Computed values

1. initially unpassivated ruthenium (0001) surface with bromine adsorbed to an areal density of 7.9 atoms/nm², removal of one surface atom as RuBr3(g), cell area 0.76 nm²: RPBE//r2SCAN+rVV10 (remark: not checked against measurements; an upper bound) removal energy at the easiest site found, with any ligands taken from the surface 3.99 eV
2. a free-standing (-101) film of 8 cation layers cut from monoclinic (P21/c) HfO2, in-plane lattice relaxed, with areas as cut, bare: one-shot HSE06 on r2SCAN+rVV10 orbitals and geometries (remark: not checked against measurements) E_surf (mean of both faces) 1.4 J/m², E_rel (reference: bulk monoclinic P21/c) 379.4 meV per cation